Computed values

When O2 on the clean rutile GeO2(110) surface (coverage 0.93 per nm², intact) is calculated with r2SCAN+rVV10, the shortest nonbonded distance from adsorbate O to surface Ge is 2.61 Å and the largest change in O-O bond length on adsorption is -0.002 Å.